First-principles data

titanium carbide Ti$_{2}$C [I4$_{1}$/amd] | BEEF-vdW | density of states within about 0.4 eV of the Fermi level: 0.570 states/eV per atom
intermetallic BaCaZn, slab model of the (110) surface, thickness ~11 Å, Eu replacing the outermost Ba atoms | DFT (PBEsol) (remark: doubtful) | density of states within about 0.2 eV of the Fermi level: 1.103 states/eV per atom
intermetallic NiBi$_{3}$ [Pnma], (010) surface plane, 10.2 Å thick film | DFT (PBEsol) | surface energy: 0.6 J/m2
Zn$_{2}$SiO$_{4}$ [I$\bar{4}$2d], Be$_{\mathrm{Si}}$ center, 1 of 6 replaced | r2SCAN+rVV10 | net spin moment of the cell: 2 μB | largest spin moment on one atom: 0.354 μB
TaW6 [I4/mmm] | r2SCAN meta-GGA | density of states within about 0.2 eV of the Fermi level: 0.323 states/eV per atom
Ti5Se4 [I4/m], Ni substituting for Ti (12-fold site), 1 in 15 | DFT (PBEsol) | density of states within about 0.4 eV of the Fermi level: 0.733 states/eV per atom
silver bismuth fluoride AgBiF$_{4}$ [P4/mmm], (101) surface plane, 6.5 Å thick film | DFT (PBEsol) | surface energy: 0.3 J/m2
CaNbPd6 [P4/mmm], neutral Ca vacancy, 32-atom cell, from the pure elements | HSE06 hybrid DFT (remark: doubtful: it includes the strain energy of another functional's geometry) | formation energy: 3.7 eV
niobium silicide Nb$_{5}$Si$_{3}$ [P6$_{3}$/mcm], Pb$_{\mathrm{Si}}$ center, 1 of 12 replaced | HSE06 hybrid DFT (remark: doubtful: it includes the strain energy of another functional's geometry) | substitution energy: 2.8 eV
cesium rubidium gold arsenide CsRb$_{2}$Au$_{3}$As$_{2}$ [R$\bar{3}$m] | DFT (PBEsol) | formation energy: -0.5 eV/atom
ordered Cs$_{0.625}$Na$_{0.375}$Te [Cm] | PET-OMat-S+D3(BJ) (machine-learned potential) (remark: doubtful: the cell and its end members may not have kept one structure) | energy of mixing from NaTe and CsTe in the Pbam structure: 40.79 meV/atom
intermetallic SrCu$_{3}$ [R$\bar{3}$m] | N12-SX | theoretical band gap: 0.0 eV
Sn3Ge2Se10 [C2/m], sheet, 1 layer | PBEsol+D3(BJ) | electron affinity: 5.4 eV
intermetallic Cr$_{2}$Fe [Fmmm] | r2SCAN meta-GGA (remark: doubtful: the cells may be in different spin or electronic states, so their differences needn't come from the stated change) | density of states within about 0.2 eV of the Fermi level: 0.662 states/eV per atom | spin polarisation near the Fermi level: 21.49 % | largest spin moment on one atom: 2.519 μB
ordered CdSe$_{0.5}$Te$_{0.5}$ [Pmn2$_{1}$], (110) surface plane, 8.0 Å thick film | HSE06@PBE | electron affinity: 4.2 eV
9R-BaRuO3 [R-3m], Bi substituting for Ba (site 2 of 2), 1 in 6 | vdW-DF2 | density of states within about 0.4 eV of the Fermi level: 0.562 states/eV per atom
ordered Mo$_{0.5}$W$_{0.5}$Se$_{3}$ [Amm2] | rVV10 | volume: 26 Å³/atom
manganese rhodium telluride MnRhTe, slab model of the (110) surface, thickness ≈ 11 Å, indices referred to the ordered cell, Ni substituted for the outermost Mn | r2SCAN meta-GGA | density of states within about 0.2 eV of the Fermi level: 0.613 states/eV per atom | spin polarisation near the Fermi level: 20.11 % | largest spin moment on one atom: 4.011 μB
TaPdZn2 [P4/mmm] | DFT (PBEsol) | lowest optical phonon at the zone centre (negative if imaginary): 108.8 cm⁻¹
CaOBr, Te substituting for Br in a sheet, 1 in 8 | DFT (PBEsol) (remark: doubtful: the cell isn't fully relaxed) | net spin moment of the cell: 0.111 μB | largest spin moment on one atom: 0.067 μB
indium tin bromide InSnBr$_{3}$ [R$\bar{3}$], (10$\bar{1}$1) surface plane, 12.8 Å thick film | HSE06 hybrid DFT | theoretical smallest direct gap: 2.548 eV
intermetallic Pd$_{5}$Al$_{2}$ [C2/c], (001) surface plane, 7.1 Å thick film | AM05 (remark: doubtful: it includes the strain energy of another functional's geometry) | surface energy: 1.9 J/m2
intermetallic MnPd$_{10}$ [C2/m], (001) surface plane, 11.8 Å thick film | vdW-DF2 | net magnetic moment: 0.5 μB/atom
Mg4LaCu [P-62m], neutral Mg vacancy (next to 2 Cu, 2 La and 8 Mg), 54-atom cell, from the pure elements | r2SCAN meta-GGA | formation energy: 1.2 eV
intermetallic Cr$_{2}$FeAl [F$\bar{4}$3m], (110) surface plane, 6.0 Å thick film | optB86b-vdW (remark: doubtful) | work function: 5.0 eV
magnesium beryllium zinc telluride MgBeZnTe$_{3}$ [P3m1], (11$\bar{2}$0) surface plane, 6.4 Å thick film | MACE-MPA-0 (machine-learned potential) | surface energy: 0.2 J/m2
intermetallic HfCrAl$_{6}$ [P4/mmm], neutral V$_{\mathrm{Cr}}$ center, supercell size: 32 atoms, reference: pure elements | PET-OMat-S (machine-learned potential) | formation energy: 1.1 eV
In$_{3}$Ga$_{3}$P$_{4}$Sb$_{2}$ [P1] | SG4 | density of states within about 0.4 eV of the Fermi level: 0.080 states/eV per atom
potassium platinum fluoride KPtF$_{6}$ [R$\bar{3}$m], (11$\bar{2}$0) surface plane, 7.6 Å thick film | HSE06 hybrid DFT (remark: doubtful: the cells may be in different spin or electronic states, so their differences needn't come from the stated change) | density of states within about 0.2 eV of the Fermi level: 0.462 states/eV per atom
barium cobalt sulfide BaCo$_{2}$S$_{3}$ [Cmcm], Cl$_{\mathrm{S}}$ center (4-fold site), 1 of 12 replaced | HSE06 hybrid DFT (remark: doubtful: it includes the strain energy of another functional's geometry) | substitution energy: 0.7 eV
ScSeS [P$\bar{1}$], neutral V$_{\mathrm{Se}}$ center, 36-atom supercell | r2SCAN meta-GGA | largest shift of a host atom: 1.161 Å
Sc2Te3 [R-3], (11-20) surface, 3.5 Å film | HSEsol | ionization energy: 5.5 eV